First-principles data

PBE predicts that the (111) surface of NiSi2 (Fm-3m) (9.3 Å film) (remark: doubtful: it includes the strain energy of another functional's geometry) has a surface energy γ of 1.03 J m⁻².
PBEsol predicts that a (112̄0)-oriented 2H delafossite copper(I) gallium oxide surface (5.9 Å film) has a surface energy γ of 1.00 J m⁻².
PET-MAD-S 1.6 (machine-learned potential) predicts that a (110)-oriented AlV surface (P4/mmm, tetragonal) (3.8 Å film) has a surface energy γ of 1.90 J m⁻².
r2SCAN gives a (100)-oriented Ga₂BAs₃ surface (Imm2, orthorhombic) (7.6 Å film) (remark: doubtful: it includes the strain energy of another functional's geometry) a surface energy γ of 0.69 J m⁻².
SevenNet-0 (machine-learned potential) predicts that a (101̄0)-oriented ordered ZnS₀.₅Se₀.₅ surface (P6₃mc, hexagonal) (6.8 Å film) has a surface energy γ of 0.38 J m⁻².
LDA gives a (010)-oriented Al₂CuAg₂ surface (Immm, orthorhombic) (7.8 Å film) (remark: doubtful: it includes the strain energy of another functional's geometry) a surface energy γ of 1.40 J m⁻².
TPSS predicts that the (110) surface of In3PAs2 (C2221) (5.7 Å film) (remark: doubtful: it includes the strain energy of another functional's geometry) has a surface energy γ of 0.52 J m⁻².
PBEsol predicts that the (11-20) surface of CoCu2 (P-3m1) (5.0 Å film) has a surface energy γ of 2.17 J m⁻².